Compound	Symmetry	System	Method	Energy difference ΔE with respect to the unstrained lattice [meV/atom]	Average in-plane normal stress (+ tensile, − compressive) [GPa]
KH$_{2}$PO$_{3}$S	Cm	under biaxial strain of +1% in the (100) plane	PBEsol	0.162	0.389